{"compound": "In5AlP4As2", "space_group": "P-4m2, tetragonal", "system": "point defect Sn(In) (next to 4 As), 1 in 20", "method": "r2SCAN", "lattice constant a [Å]": 4.177, "c [Å]": 17.75, "average of the 4 shortest interatomic distances from the doping site [Å]": 2.664, "relative variation of the volume per atom [%]": 0.697}
{"compound": "strontium lanthanum oxide (SrLaO4)", "space_group": "C2/m, monoclinic", "method": "SevenNet-l3i5 (machine-learned potential)", "formation enthalpy [eV/atom]": -2.36}
{"compound": "Ba4CuZn intermetallic", "space_group": "P4/mmm, tetragonal", "system": "(110) facet, 11.3 Å film", "method": "r2SCAN", "average DOS within approximately ±0.2 eV of the Fermi level [states/eV per atom]": 1.019}
{"compound": "Sc3ZnC", "space_group": "Cmcm", "method": "PET-MAD-S 1.6 (machine-learned potential)", "formation enthalpy [eV/atom]": -0.51}
{"compound": "Pt2Pd5Al intermetallic", "space_group": "Pbam, orthorhombic", "system": "point defect V(Pd)^{×} (site 3 of 3), 32-atom cell, from the pure elements", "method": "PBEsol", "formation enthalpy [eV]": 1.49}
{"compound": "Cd5Zn2S6Se", "space_group": "R3m", "system": "neutral Zn vacancy (next to 1 S and 3 Se), 42-atom cell", "method": "PBEsol", "remark": "doubtful: the moment doesn't fit the electron count, so bands are partly filled on this k-mesh", "total spin magnetic moment of the cell [μ_B]": 0.958, "maximum local spin moment [μ_B]": 0.122}
{"compound": "VWSn intermetallic", "space_group": "I4/mmm, tetragonal", "method": "r2SCAN", "volume per atom [A^3/atom]": 17.9}
{"compound": "thallium iron selenide (TlFeSe2)", "space_group": "C2/m, monoclinic", "system": "(100) facet, 5.1 Å film", "method": "r2SCAN", "remark": "doubtful", "workfunction [eV]": 4.19}